First-principles data

When the reaction O-SiHMe2* + H2O → O-SiMe2(OH)* + H2 (co-reactant's ligand exchange; following O-H* + SiH2Me2 → O-SiHMe2* + H2; the grafted Si is bonded to one O of the surface) on (101) surface of α-cristobalite SiO2 with 4.9 Q³ silanols per nm² (1.63 nm² cell) is calculated with HSE06-D3(BJ)//r2SCAN+rVV10 with a ωB97M-V cluster correction (remark: r2SCAN+rVV10 missed its lab check on barriers), the activation energy from the adsorbed state is 1.65 eV, the TS energy relative to isolated reactants is 1.01 eV and the reverse barrier height measured from the adsorbed product state is 2.45 eV.
We ran HSE06-D3(BJ)//r2SCAN+rVV10 with a ωB97M-V cluster correction on the etch step (*N)2(*NH)SiBr + HF(g) → (*N)2(*NH)SiF + HBr(g) (HF replacing Br) on β-Si3N4(0001) surface with 6.0 NH2 groups and 6.0 NH groups per nm² (1.50 nm² cell) (remark: r2SCAN+rVV10 missed its lab check on barriers) and found that its activation energy from the adsorbed state is 1.72 eV.
When the etch step Cl2(g) → 2 Cl (each on 1 Ge) (Cl2 breaking its Cl-Cl bond) on bare Ge(111), with adatoms and rest atoms (2×2) (1.66 nm² cell) is calculated with r2SCAN+rVV10 (remark: not checked against measurements; no saddle was found), the ΔE‡ relative to the initial state of the path is 0.00 eV.